compound & space group & case & theory & remark & result \\
\hline
MgSc3In2 & P4/mmm & (110) surface, 10.0 Å film & DFT-r2SCAN & - & WF 4.1 eV \\
KCNS & - & (010)-oriented film, about 13 Å thick, with Te for the outermost S & MS2 & - & electron affinity χ 1.7 eV \\
TiPtAu & I4mm & - & DFT-r2SCAN & - & a-axis length 3.358 Å; c lattice constant 8.585 Å; density ρ 15.09 g cm⁻³; average nearest-neighbour interatomic distance 2.701 Å; minimum interatomic distance 2.682 Å \\
Hf2AuN & P63/mmc & Sb substituting for Au, 1 in 8 & DFT-PBEsol & - & D(E) averaged from about 0.4 eV below to about 0.4 eV above EF 0.455 states/eV per atom \\
Mo3Si4 & I4/mmm & - & DFT-PBEsol & - & D(E) averaged from about 0.4 eV below to about 0.4 eV above EF 0.260 states/eV per atom \\
SrMg2F6 (11-20) surface & P-31m & 10.5 Å film & DFT-r2SCAN & - & electron affinity χ 1.8 eV \\
PtAgF6 & P-31c & neutral Ag vacancy (VAg), 48-atom cell, from the pure elements & PET-MAD-S 1.6 (machine-learned potential) & - & E_f 3.2 eV \\
La2CuZn4Ga3 & P-4m2 & neutral H interstitial defect (H_i), 30-atom cell, from the pure elements & SCAN+rVV10 & doubtful: it includes the strain energy of another functional's geometry & E_f -0.5 eV \\
ZrTa2SiC4 & P3m1 & - & DFT-PBEsol & - & C33 249.7 GPa; C44 41.68 GPa; VRH Poisson's ratio 0.363; speed of sound (longitudinal, polycrystalline) 5.701 km s⁻¹; transverse elastic wave velocity in the polycrystal 2.644 km s⁻¹; Debye temperature from elastic constants 372.9 K \\
Al10As8BiP & P-4 & - & GFN1-xTB (tight binding) & - & volume 23 Å³ per atom \\
CdI2-type SiS2 & P-3m1 & Ru atom occupying a Si lattice site (RuSi), 1 in 9 & DFT-PBEsol & doubtful: it includes the strain energy of another functional's geometry & substitution energy 1.2 eV \\
Ti2Co3Ir & R-3m & - & DFT-r2SCAN & - & D(E) averaged from about 0.4 eV below to about 0.4 eV above EF 1.340 states/eV per atom \\
Pt2Ni2Cu3Ru & I4mm & - & rVV10 & doubtful: it includes the strain energy of another functional's geometry & mixing energy relative to PtNiCu2 and PtNiRu2 in the P4mm structure 112.7 meV per atom \\
ZrTiMo2C4 (010) surface & C2/m & 7.7 Å film & DFT-PBEsol & - & γ_surf 3.2 J m-2 \\
RbFe2Te3 & C222_1 & Mn atom occupying a Fe lattice site (MnFe), 1 in 8 & DFT-r2SCAN & - & a-axis length 10.35 Å; cell parameter along the b axis 12.77 Å; c lattice constant 6.066 Å; average bond length at the dopant site (7 nearest neighbors) 2.821 Å; change in average atomic volume 1.057 % \\
In2GaAlNP3 & Cm & - & DFT-r2SCAN & - & mixing energy relative to Ga3AlNP3 and In3AlNP3 in the R3m structure -48.03 meV per atom \\